At the HSE06@PBE level, ordered CdS0.5Se0.5 (space group #26) shows a calculated band gap E_g of 1.7 eV.

According to LDA, Co2 Ni1 Pt1 (space group #47) has a calculated band gap E_g of 0.0 eV.

At the r2SCAN level, Cd1 Te3 Zn2 (space group #20) shows a calculated band gap E_g of 1.5 eV.

At the PBE level, ordered Sc0.5In0.5N (space group #123) shows a calculated band gap E_g of 0.3 eV.